[RPBE] F diffusion in bulk Rh (remark: the same calculation in r2SCAN missed its lab check): relative energy of substitutional F, referenced to the most stable F state there = 0.00 eV, energy difference between the substitutional F–vacancy pair on Rh sites and the most stable state of F there = 0.68 eV, energy of the F interstitial relative to the lowest-energy F configuration there = 1.52 eV
[HSE06 on r²SCAN+rVV10 geometries] polar orthorhombic HfO₂ (No. 29) with 1.56% of the anions replaced by C and 1.56% of the O sites vacant to balance charge, no applied stress, Hf₃₂CO₆₂ supercell, polarization reversed uniformly by way of the tetragonal phase: calculated energy gap (at the transition state) = 4.28 eV
[HSE06] oxygen at an interstitial site near the junction of orthorhombic-phase Hf₀.₅Zr₀.₅O₂(100) and amorphous SiO₂, 4.8 Å from interface 1 in a-SiO₂, bonded to 2 Si for q = 0 and to 2 Si for q = -2 (remark: one site in one model; the defect moves or rebonds away from this site; its depth differs with its charge; this method missed its lab check): effective correlation energy U (negative for negative-U behavior), charge state -1 = -0.27 eV
[r²SCAN+rVV10//rev-vdW-DF2] conversion of adsorbed Ir(acac)3 into adsorbed Ir(acac)2 plus adsorbed acac on Ir(111) covered beforehand with 3.1 C₂H₅ per nm², 1.61 nm² cell, acac: acetylacetonate (remark: the same calculation in rev-vdW-DF2 missed its lab check on clean surfaces' barriers; DFT didn't follow the whole path): reaction barrier measured from the adsorbed reactant = 1.50 eV
[PBEsol] one Bi adatom at the A step of Ag(111), the step with a square microfacet (remark: the same calculation in r2SCAN+rVV10 missed its lab check on barriers): upper-terrace diffusion barrier (hopping) = 0.070 eV, ledge diffusion barrier, hopping at the foot of the step = 0.354 eV, hopping barrier for interlayer transport down the step, measured from the upper-edge site = 0.638 eV, Ehrlich–Schwöbel barrier via hopping (saddle-point energy at the step minus that on the terrace) = 0.500 eV, step-down diffusion barrier via atomic exchange, relative to the upper-edge site = 0.117 eV, Ehrlich–Schwoebel barrier for exchange (step-descent saddle energy minus terrace saddle energy) = -0.021 eV
[r²SCAN+rVV10] Pbcn HfO₂ (111) slab in vacuum (5 cation layers), indexing cell 4.9 × 5.7 × 5.2 Å, biaxial strain: -3%, adsorbates: none (remark: this method missed its lab check; it may have no barrier to the lower form; only metastable): Δd_1,2/d_bulk (cation layers counted from the higher-vacuum-level face) = 3.0 %, Δd_2,3/d_bulk (cation layers counted from the higher-vacuum-level face) = -1.9 %, Δd_3,4/d_bulk (cation layers counted from the higher-vacuum-level face) = -4.1 %, Δd_4,5/d_bulk (cation layers counted from the higher-vacuum-level face) = -5.5 %
[LDA] polar orthorhombic (Pca21) Hf0.5Zr0.5O2 with Mg on 3.12% of the cation sites and Ta on 6.25% of the cation sites, stress-free, one quasi-random Zr15Hf14Ta2MgO64 cell, uniform polarization reversal through the tetragonal structure (remark: the same calculation in r2SCAN+rVV10 missed its lab check; real films switch at far lower fields): Ec,int from the path's maximum slope, forward direction = 13.3 MV/cm, Ec (intrinsic, max. path slope, backward) = 14.2 MV/cm
[LAK on r²SCAN geometries] a-InGaZnO (In:Ga:Zn = 2:1:3), O atom (bonded to 2 In and 2 Zn; 3.07 Å from the defect) at an O vacancy holding two H (charge +2; as one H on metal and a hydroxyl; the missing O was bonded to 1 Ga and 3 Zn; nearest metals Zn at 1.9 Å, Zn at 2.0 Å, Zn at 2.3 Å, Ga at 3.1 Å and Zn at 3.4 Å) (remark: such values missed their lab check; a learned potential made the glass): C_Q (e²qQ/h) of ¹⁷O = 2.76 MHz
[r²SCAN+rVV10] SiO₂(101) (α-cristobalite, 4.9 single silanols/nm²), band of the Mo-O stretch of O bonded to Mo (one mode per cell) at the reacting site before the step O-MoOCl3* + H2O → O-MoOCl2(OH)* + HCl (earlier: MoOCl4 binds at O-H and loses Cl as HCl), in-plane cell area of 1.6 nm²: bond length averaged over the stretching bonds = 1.652 Å, Cartesian force constant of the bonded pair projected onto the bond axis = 55.6 eV/Å²
[HSE06 on r²SCAN geometries] 4H-SiC (P63mc) with In on 1.56% of the Si sites (7.6×10²⁰ cm⁻³), periodic array of neutral dopants, site beside 4 C (hexagonal), at the undoped r2SCAN lattice, site symmetry 3m, no spin-orbit coupling (remark: not checked against measurements): calculated intrinsic band gap of the host material = 3.136 eV
[PBE0-D3(BJ) on r²SCAN+rVV10 geometries] glassy La₂O₃, reaction La-O + H2O → La-OH + H-O of one molecule with one La-O bond, for a single typical 2.34 Å bond, target La 7-fold coordinated by O, leaving O 4-fold by La at 96°, 102° and 102° to the bond (remark: barely checked against measurements; a learned potential made the glass; other bonds change too; probably about 0.2 eV too low, to judge by coupled cluster on molecules; the search is unsure in glasses with a metal; the attacked bond doesn't fully break): transition state energy ETS (referenced to the free gas and pristine glass) = 0.21 eV
[r²SCAN+rVV10] an α-In2Se3-type monolayer of In2S2Se (S-In-S-In-Se from the bottom), the polar form is the one with its fourfold metal below, in the reversed form with its fourfold metal above, on the polar form's lattice (remark: not checked against measurements): ΔE_tot w.r.t. the polar polymorph = -1.00 meV per 5-atom cell, electrostatic potential difference (top vacuum minus bottom vacuum) = 1.727 V
[HSE06 on r²SCAN geometries] amorphous In-Ga oxide (In:Ga = 1:2), O atom (bonded to 2 In and 2 Ga at 1.83 to 2.33 Å), defect-free, quenched sample 3 (remark: such values missed their lab check; a learned potential made the glass): C_Q (e²qQ/h) of ¹⁷O = -2.39 MHz
[r²SCAN+rVV10] hydroxylated w-ZnO(101̄0), 3.0 OH_t + 3.0 OH_b + 3.0 H₂O per nm², surface O atom (bonded to 3 Zn, and to Zr of the adsorbate; 1.4 Å below the adsorbate-free surface's top heavy atom) beside the adsorbed product of the step O-H* + ZrCl4 → O-ZrCl3* + HCl, surface concentration Γ = 0.75 nm⁻² (remark: the product may have lower forms): smallest bond length d(O–Zn) = 1.97 Å, d_max(O–Zn) = 2.02 Å, O–Zr bond length to the adsorbate = 2.23 Å
[HSE06] β-silicon nitride (space group P6₃/m), C-for-Si substitution neighboring a C-for-Si substitution (C(Si)–C(Si)), overall spin moment 1 μB when the defect charge is +1, 0 μB when it is 0, metastable arrangement when it is +1 (remark: the pair isn't bound at some charges; such values missed their lab check): free-to-bound emission linewidth at 0 K (electron capture in charge state +1) = 0.64 eV
[B2GP-PLYP-D3(BJ)//ωB97X-D3(BJ)] gas-phase dissociative electron attachment e⁻ + Si(OMe)3(dmae) → Si(OMe)2(dmae)⁻ (rearranged) + OCH3, dmae: 2-dimethylaminoethoxo (remark: not checked against measurements): 0 K thermochemical threshold energy = 3.98 eV
[r2SCAN] amorphous In-Ga-Zn oxide (In:Ga:Zn = 5:1:6), Zn atom (bonded to 4 O; 3.79 Å from the defect) at an O vacancy holding one H (charge -1; as H on metal; the missing O was bonded to 1 In, 1 Ga and 2 Zn; nearest metals Ga at 1.5 Å, Zn at 1.9 Å, In at 2.0 Å, Zn at 2.7 Å and Zn at 2.8 Å) (remark: not checked against measurements; a learned potential made the glass; it may ionize in a larger cell; metals trap two of the electrons, and in HSE06 such forms are almost never as stable as charge +1; without the cell's charged background, about 0.2 eV higher per unit of positive charge; with the core hole its sign may differ): ΔEB(Zn 1s, initial state) with respect to the pristine-film Zn average = -0.17 eV, initial-state ΔBE(Zn 1s) vs. the same atom without the defect = 0.07 eV
[PBEsol on HSE06 geometries] amorphous HfO2 on amorphous In2O3, O vacancy with added N (charge +5; 0.4 Å into the amorphous In2O3 from the interface; nearest its centre are N at 0.0 Å, O at 1.2 Å and O at 1.3 Å) in a stack (remark: atoms' shifts narrowly missed their lab check; one small model of the interface; includes a wider rearrangement of the stack; an unsure alignment; atoms move off their sites; the passivant doesn't stay bonded at the defect; a lower structure may be missing): defect-induced initial-state Hf 4f core-level shift for one atom 3.0 Å from the defect center = 0.11 eV, defect-induced initial-state O 1s core-level shift for one atom 3.3 Å from the defect center = 0.70 eV, defect-induced initial-state In 3d core-level shift for one atom 3.3 Å from the defect center = 0.97 eV, initial-state O 1s core-level shift (CLS) in binding energy due to the defect for a single atom at 3.4 Å from its centre (lower in value of 2 inequivalent sites there) = 0.26 eV, defect-induced O 1s BE shift without final-state effects (one atom 3.4 Å from the defect center, higher signed value of the 2 site types there) = 1.27 eV, defect-induced initial-state Hf 4f core-level shift for one atom 3.4 Å from the defect center = 0.46 eV
[r²SCAN on r²SCAN+rVV10 geometries] amorphous GeSe2, one H2O molecule, at one cell's lowest site, centred 2.76 Å from the nearest atom of the undisturbed glass, closest contact H to Se 2.35 Å (remark: not checked against measurements; a learned potential made the glass): solution energy (relative to the free gas, negative if bound) = -0.47 eV
[PBEsol on HSE06 geometries] tetragonal strontium titanate, Os-for-Ti substitution (Os(Ti)), charge +1, spin 3/2, about C1 symmetry, nucleus: O with 1 Os at 1.95 Å, 1 Ti at 1.98 Å and 2 Sr at 2.70 Å, 1.95 Å from the atom with the most spin, mean of 2 alike (remark: some of the distortion may be the host's own): ¹⁷O isotropic hyperfine coupling constant = 0.12 MHz, anisotropic ¹⁷O hyperfine coupling constant b (A∥ = a + 2b) = 2.99 MHz, ¹⁷O nuclear quadrupole coupling e²Qq/h = -3.30 MHz, spin density integrated over the atom's Voronoi cell = 0.133 electrons
[PBEsol] clean (0001) surface of ruthenium, band of the umbrella of CH3 bonded to three Ru (2 modes per cell) at the reacting site before the step AlMe2* → AlMe* + Me* (earlier: AlMe3 monomer dissociates at its bond to Me), in-plane cell area of 1.0 nm² (remark: not checked against measurements; one Me had left the Al atom beforehand, which the equation doesn't show; other bonds also changed, which the equation doesn't show): infrared intensity I⊥ (per cell, field perpendicular to the surface plane) = 29 km/mol
[HISS] F on N's site near the interface of Al2O3 on GaN(0001), 6.2 Å into the GaN from interface 1, the Ga face, (0001), of GaN against Al2O3 (remark: one site in one model; a metastable level in HSE06; the same calculation in HSE06 missed its lab check): Et − Ev (+2/+1), GaN = 3.32 eV, Et − Ev (+1/0), GaN = 2.84 eV
[HSE06] beta-gallium oxide (space group C2/m), C-for-O substitution neighboring a Ca-for-Ga substitution (C(O)–Ca(Ga)), minimum-energy configuration at every charge state (remark: the supercell may bias an open shell's anisotropy; not checked against measurements): lowest eigenvalue of the elastic dipole tensor in charge state 0 (positive for lattice expansion) = 9.0 eV, P2 (q = 0), elastic dipole tensor eigenvalue with P1 ≤ P2 ≤ P3 (positive for expansion) = 20.1 eV, P1 in the 0 charge state (elastic dipole principal values ordered P1 ≥ P2 ≥ P3, positive for dilatation of the crystal) = 20.9 eV
[HISS] Ga-site vacancy with H added, near the interface of Al₂SiO₅ on GaN(0001), depth 3.5 Å in the GaN, Ga-polar (0001) face against Al₂SiO₅, interface 1 (remark: one site in one model; not checked against measurements): E_bind of H (isolated-atom reference, positive = stable against loss of the atom), same charge 0 with and without the atom = 4.88 eV, E_bind of H (isolated-atom reference, positive = stable against loss of the atom), same charge -1 with and without the atom = 5.11 eV, E_bind of H (isolated-atom reference, positive = stable against loss of the atom), same charge -2 with and without the atom = 5.09 eV, H removal energy referenced to the free atom at EF = Ev + Eg of GaN (positive if bound) = 3.94 eV
[ωB97M-V/SMD//B3LYP-D4] the aqueous cleavage of the Si-O bond of SiF3-OH by H2PO4⁻, 3 further explicit waters, etchant at 1 mol/L, associative path (remark: this method missed its lab check): ΔG of the reactant complex vs. separated reactants (25 °C) = 5.0 kJ/mol, G_rel of the 1st TS (forming Si–O bond, 25 °C, zero at separated reactants) = 9.9 kJ/mol, Gibbs free energy at 25 °C of adduct intermediate Int1 referenced to the infinitely separated reactants = -19.9 kJ/mol, relative Gibbs energy of the adduct INT2 (25 °C, separated reactants as zero) = 7.4 kJ/mol, free energy of the third transition state (Si-O bond breaking) with respect to the isolated reactants at 25 °C = 23.8 kJ/mol, free energy of the product complex with respect to the isolated reactants at 25 °C = 17.9 kJ/mol
[rev-vdW-DF2 on r²SCAN+rVV10 geometries] hydrogenated amorphous silicon carbide (a-SiC:H, 42 at.% H, Si₄₀C₄₄H₆₀ cell), reaction Si-H + HBr → Si-Br + H2 of one molecule with one Si-H bond, r(Si–H) = 1.5 Å, one bond selected for low ETS, attacked Si CN = 1 (H) + 3 (C), leaving H CN = 1 (Si) (remark: not checked against measurements; the glass is a bond-switching model): ΔE(free molecule + empty glass → pre-reaction complex) = -0.27 eV
[r²SCAN+rVV10] Ge(111) terminated with 1 ML Cl (one per top Ge atom) and carrying an extra 4.8 Cl/nm², reaction 1/2 Cl2(g) → Cl(surface), surface area of 1.25 nm² per cell (remark: this method missed its lab check on metals; a rebuilt layer, which a real surface needn't reach): mean reaction energy between zero coverage and this coverage = -1.02 eV, ΔEr averaged over the coverage interval starting at 3.2 nm⁻² and ending at this coverage = -1.50 eV
[TASK on r²SCAN geometries] heavily doped AlAs (F-43m) with 1.56% substitution of Al by Si ([Si] = 3.4×10²⁰ cm⁻³), periodic dopants in the neutral charge state, lattice vectors of the r2SCAN-relaxed undoped host, spin-orbit effects omitted (remark: not checked against measurements): dopant-induced VB edge shift (host-core reference) = -0.013 eV, spectral weight retained by the valence band edge = 99 %, projection of the VBM state onto Si = 0.1 %, CBM shift upon doping, with host-core alignment = -0.060 eV, remaining spectral weight at the bottom of the conduction band = 98 %, Si contribution to the conduction band minimum = 3.5 %
[r²SCAN+rVV10] otherwise H-terminated Si(110), band of the Si-H stretch of SiH2 bonded to Cl and Ge (the higher in wavenumber of 2 such; one mode per cell) at the reacting site after the step SiH2Cl2(g) → SiH2Cl* + Cl* (at two bonded surface atoms (bare Si and bare Ge)), in-plane cell area of 1.3 nm² (remark: the product may have lower forms): ν̃_harm = 2254 cm-1, anharmonic wavenumber ν̃_anh (Morse approximation) = 2176 cm-1, harmonic wavenumber ν̃ of the deuterated analogue (D instead of H) = 1625 cm-1
[DD-PBE0] O vacancy capturing one H in amorphous In-Sn-O (In:Sn = 9:1), site-averaged, EF at the CBM, relative to ½O₂ and ½H₂ (remark: a learned potential made the glass; not checked against measurements; some of its traps are shallow in r2SCAN, and may ionise in a larger cell; at some sites another trap is over 1 eV lower): formation energy at charge -1 = 5.27 eV
[PBEsol on HSE06 geometries] 4H-silicon carbide (space group P6₃mc), As-for-Si substitution neighboring a Cl-for-C substitution (As(Si)–Cl(C)), 4H polytype, charge -1, spin 1/2, on the hexagonal site of C and the hexagonal site of Si, about C1 symmetry, nucleus: Si with 3 C at 1.83 to 1.84 Å and 1 Cl at 2.40 Å, with the most spin: spin density integrated over the atom's Voronoi cell = 0.215 electrons
[r²SCAN+rVV10] (001) SnF₄, reaction Sn(THF)* + 4 F* → Sn vacancy + SnF4(THF)(g) at a top Sn atom (originally bonded to 6 F), surface area of 1.65 nm² per cell (remark: not checked against measurements): desorption energy (E_des) of the etch product = 4.81 eV